When a shorted capacitor of polar (Pca21) Hf0.5Zr0.5O2 (001) between RuAl(110) electrodes (8 cation planes thick, ordered alloy, CsCl-type RuAl strained to fit the film, abrupt single-domain model, polarization counted from cubic fluorite, with 1 O added for each outermost cation at its top interface) is calculated with LDA on r2SCAN+rVV10 geometries (remark: not checked against measurements; an electrode reconstructed; such voltages were far off in lab checks, mostly with the wrong sign), the built-in potential difference at zero D field (electron SBH, top minus bottom) is -0.05 V.